Simulation summary

* Ru(0001) (clean surface), reaction TiBr4 → TiBr4* (between the inhibitors) at a full inhibitor layer of (dimethylamino)trimethylsilane (bound by SiMe3(NMe2) → SiC5H14N* + ½ H2; 1.9 per nm²), 1.57 nm² surface unit cell: r2SCAN+rVV10 (remark: not checked against measurements; the adsorbed precursor is ionized, so this holds only at about one per cell; the inhibitors move aside, over an unknown barrier; the top may be a constrained point on the way into the layer) surface reaction barrier starting from the adsorbed state 0.11 eV
* clean TiN(100), reaction MoCl5 → MoCl4* + Cl* at a full inhibitor layer of octylphosphonic acid (bound by OctPO3H2 → PC8H18O3* + ½ H2; 5.0 per nm²), less one molecule per cell,, 1.78 nm² surface unit cell: optB88-vdW//r2SCAN+rVV10 (remark: not checked against measurements; a product has no bond to the surface, and might desorb) reaction energy to the adsorbed products, relative to the separated reactants -1.87 eV
* bare W(110), reaction Hf(NMe2)4 → C8H23HfN4* + H* (by C-H scission; Hf(NMe2)4 = tetrakis(dimethylamido)hafnium) at a full inhibitor layer of pentanenitrile (bound by BuCN → C5H8N* + ½ H2; 2.7 per nm²), less one molecule per cell,, 1.48 nm² cell, gas at 10 Pa: transition-state theory on optB88-vdW//r2SCAN+rVV10 (remark: not checked against measurements; an unconfirmed saddle; its electronic state is in doubt; with estimated vibrations) Arrhenius activation energy of the surface reaction starting from the adsorbed state at 250 °C 0.47 eV, log k (base 10, k in s⁻¹) for the surface reaction from the adsorbed state at 250 °C 4.0
* SiO2 (amorphous, 4.1 surface F per nm²), reaction Ru(PhEt)(Et-chd) → Ru(PhEt)* + Et-chd (Ru(PhEt)(Et-chd) = (1-ethyl-1,4-cyclohexadiene)(ethylbenzene)ruthenium), cell footprint 1.45 nm², gas pressure set to 10 Pa: transition-state theory on r2SCAN+rVV10 (remark: this method missed its lab check on sticking probabilities; a higher saddle may lie on the way; a lower path may exist; a structure isn't fully relaxed; an unconfirmed saddle; an upper limit; crowded by its periodic images; one patch of a glass that a learned potential made; the slab has a lower form) common logarithm of the net per-site reaction rate in s⁻¹ at 150 °C, competition from other reactions ignored -29.0, common logarithm of the net per-site reaction rate in s⁻¹ at 250 °C, competition from other reactions ignored -22.4, common logarithm of the net per-site reaction rate in s⁻¹ at 350 °C, competition from other reactions ignored -17.9, common logarithm of the net per-site reaction rate in s⁻¹ at 450 °C, competition from other reactions ignored -14.7
* (001)-oriented monoclinic HfO2 with an aminated surface of 3.8 NH2 bridges and 3.8 OH bridges per nm², reaction O-H* + Hf(NMe2)4 → O-Hf(NMe2)3* + HNMe2 (Hf(NMe2)4 = tetrakis(dimethylamido)hafnium), 1.06 nm² surface unit cell: optB88-vdW//r2SCAN+rVV10 (remark: r2SCAN+rVV10 missed its lab check on barriers; a lower path may exist; crowded by its periodic images; the slab has a lower form) surface reaction barrier starting from the adsorbed state 0.22 eV, TS energy relative to separated reactants -1.15 eV
* bare Cu(111), reaction SiH3(NSi2H6) → SiH3* + NSi2H6* at a full inhibitor layer of butanethiol (bound by BuSH → C4H9S* + ½ H2; 6.1 per nm²), 1.48 nm² cell, gas at 10 Pa: transition-state theory on r2SCAN+rVV10 (remark: not checked against measurements; an inhibitor lifts off the surface, over an unknown barrier; from a constrained structure, not a true saddle; includes a rearrangement of the surface; the final products' energy is unknown; the inhibitors move aside, over an unknown barrier; with estimated vibrations) common logarithm of the net per-site reaction rate in s⁻¹ at 150 °C, competition from other reactions ignored -42.1, common logarithm of the net per-site reaction rate in s⁻¹ at 250 °C, competition from other reactions ignored -34.4, common logarithm of the net per-site reaction rate in s⁻¹ at 350 °C, competition from other reactions ignored -29.2
* non-crystalline Al2O3 with 7.2 surface OH groups per square nanometer, reaction O-H* + MoCl5 → O-MoCl4* + HCl at a full inhibitor layer of benzoic acid (bound by PhCOOH + OH* → C7H5O2* + H2O; 4.5 per nm²), less one molecule per cell,, 1.11 nm² surface unit cell: r2SCAN+rVV10 (remark: not checked against measurements; an unconfirmed saddle; one patch of a glass that a learned potential made; other bonds change too; the slab has a lower form) TS energy relative to separated reactants 0.00 eV, surface reaction barrier starting from the adsorbed state 0.77 eV, change in transition-state energy on inhibition, inhibited minus uninhibited, most favourable site on each surface 1.32 eV
* Si0.5Ge0.5(100), with OH on each dimer's Si and H on its Ge, on alternate sides of the row, bis(ethylcyclopentadienyl)ruthenium adsorbed, 1.22 nm² cell: r2SCAN+rVV10 (remark: one random arrangement of the alloy) nearest-neighbor distance from the molecule's C to surface H 2.09 angstrom